Simulation summary

compound; symmetry; system; functional; remark; result
the reaction Ru(CH3)* → Ru(CH2)* + H* on Ru(0001); -; -; rev-vdW-DF2; this method missed its lab check; energy barrier for the surface reaction from the adsorbed initial state 0.52 eV
clean (111) surface of copper; -; "reaction [C4H9S]* + MoCl5 → Cl* + [C4H9S]MoCl4 at a full inhibitor layer of butanethiol (bound by BuSH → C4H9S* + ½ H2; 6.1 per nm²), less one molecule per cell,, 1.48 nm² cell"; optB88-vdW//r2SCAN+rVV10; not checked against measurements; reaction energy including product desorption, relative to the separated reactants -0.15 eV
the reactant complex of the gas-phase ligand exchange Cu(iPr-amd) + SiH3N(CH3)2 → Cu(N(CH3)2) + SiH3N(C(CH3)(NCH(CH3)2))(CH(CH3)2); -; "singlet; iPr-amd: N,N'-diisopropylacetamidinate"; PW6B95-D3(BJ)//ωB97X-D3(BJ); not checked against measurements; H(298 K) − ΣH(free reactants, 298 K) -110.9 kJ mol⁻¹
bare TiN(100) slab; -; "reaction [C4H7O]* + MoCl5 → Cl* + [C4H7O]MoCl4* at a full inhibitor layer of butanal (bound by butanal → C4H7O* + ½ H2; 5.6 per nm²), 1.78 nm² cell, gas at 10 Pa"; transition-state theory on r2SCAN+rVV10; "not checked against measurements; each molecule is taken to wait as the bound ion; from a constrained structure, not a true saddle; other bonds change too; the adsorbed precursor is ionized, so this holds only at about one per cell; the top may be a constrained point on the way into the layer; with estimated vibrations"; "log10(r_net / s⁻¹) per site at 250 °C, competing reactions neglected -3.5; log10(r_net / s⁻¹) per site at 400 °C, competing reactions neglected -2.5; log10(r_net / s⁻¹) per site at 550 °C, competing reactions neglected -2.2"
palladium silicide; P-62m, no. 189; (20-21)-oriented surface, outer planes as cut: Pd/Pd/Si/Pd at depths of 0.0/0.6/0.7/1.0 Å; optB88-vdW//rev-vdW-DF2; not checked against measurements; surface energy σ (at mid-range chemical potentials) 1.56 J/m^2
one Sn atom on free-standing graphene with a divacancy; -; -; r2SCAN+rVV10; "not checked against measurements; a trap on the path costs more to leave; the highest hop lies on one face, not in the crossing; leaving the opening costs more"; energy barrier for passing through the monolayer from the landing site 0.39 eV
melt-quenched amorphous InGaZnO4 (quench rate 270 K/ps); -; "O atom (bonded to 1 In and 2 Zn; 2.90 Å from the defect) at an O vacancy holding one H (charge -1; as H on metal; the missing O was bonded to 1 In, 1 Ga and 2 Zn; nearest metals Ga at 1.9 Å, Zn at 2.1 Å, In at 2.3 Å, Ga at 2.4 Å and Zn at 2.5 Å)"; HSE06 on r2SCAN geometries; "such values missed their lab check; a learned potential made the glass; metals trap two of the electrons, and in HSE06 such forms are almost never as stable as charge +1"; ¹⁷O NMR quadrupolar coupling parameter C_Q 2.57 MHz
SiO2/Si3N4; -; "N atom (bonded to 1 H at 1.03 Å and 3 Si at 1.81 to 2.06 Å; 4.8 Å from the defect's centre; 3.2 Å into the amorphous Si3N4 from the interface) at an N vacancy (charge +1; 5.8 Å into the amorphous Si3N4 from the interface) in a stack"; HSE06 ΔSCF; "atoms' shifts narrowly missed their lab check; one small model of the interface; atoms move off their sites"; defect-induced shift in the N 1s binding energy of the same atom 2.16 eV
Sb_2 cluster on monolayer WSe2; -; lowest flat-lying form; r2SCAN+rVV10; -; "shortest Sb-Sb internuclear distance in the cluster 2.49 Å; closest contact with a surface Se atom 3.71 Å; net Bader charge of the cluster 0.04 e; m_s of the cluster (Hirshfeld, net) 0.0 μB; binding energy of the cluster to the surface, relative to the free cluster in the same frozen geometry (positive if bound) 0.34 eV"
aniline adsorbed on Ge(100)-(2×1), with one Cl on each dimer atom; -; coverage 0.78 per nm², intact; rev-vdW-DF2//r2SCAN+rVV10; not checked against measurements; adsorption energy E_ads (negative = exothermic) -0.41 eV
the gas-phase dissociation PO2H → PO2 + H; -; -; ωB97M-V//ωB97X-D3(BJ); not checked against measurements; bond dissociation energy D_0 3.42 eV
m-hafnium oxide; -; silicon–lithium defect pair (Si_Hf–Li_i), charge -1, C1 symmetry; RPBE at r2SCAN's lattice; -; "average distance between the defect Si atom and 2 neighboring O atoms 1.718 Å; average distance between the defect Li atom and 2 neighboring O atoms 1.940 Å"
N-decorated O vacancy near the interface of amorphous SiO2 on amorphous InGaZnO4; -; 2.2 Å into the amorphous InGaZnO4 from interface 1; HSE06; "one site in one model; a lower structure may be missing; includes a wider rearrangement of the stack; not checked against measurements"; N binding energy at fixed charge state q = +2 (free-atom reference, positive = bound) 2.50 eV
clean (100) surface of silicon with buckled dimers in a p(2×2) arrangement; -; one impact of a neutral 5 eV Cl atom, incident along the normal, on a line that passes 1.79 Å from Si at the top and 0.84 Å from Si 1.4 Å below the top, slab at 0 K; r2SCAN molecular dynamics; one trajectory, not a mean; "kinetic energy of all atoms neither sputtered nor reflected at the end of the run (257 fs) 4.45 eV; final ΔE_pot (t = 257 fs) -0.21 eV; time-integrated power lost through damping to the surrounding solid at the end of the 257 fs trajectory 0.71 eV"
monoclinic zirconia; P21/c, no. 14; oxygen-site tellurium, charge 0, on the O site with 3 Zr at 2.05 to 2.16 Å, atom: O with 4 Zr at 2.05 to 2.28 Å, 4.4 Å from the defect; PBEsol ΔSCF on r2SCAN geometries; such values missed their lab check; "oxygen 1s core-electron binding energy minus its value at the same site in the defect-free lattice 0.36 eV; O 1s BE shift referenced to the mean over O sites in the pristine host 0.58 eV"
gaseous FeF⁺; -; quintet, cation of: iron monofluoride; ωB97X-D3(BJ); -; "energy of zero-point vibrations 0.049 eV; harmonic vibrational wavenumber 791 cm⁻¹"